First-principles data

formula, space group, functional, result
ScCoCuSi2, No. 119, r²SCAN, stiffness coefficient c11 219 GPa; stiffness coefficient c12 83.1 GPa; stiffness coefficient c13 98.8 GPa; stiffness coefficient c33 272 GPa; stiffness coefficient c44 89.1 GPa; stiffness coefficient c66 87.1 GPa
Rb2AuBr5, No. 107, r2SCAN+rVV10, CBM effective mass 0.93 mₑ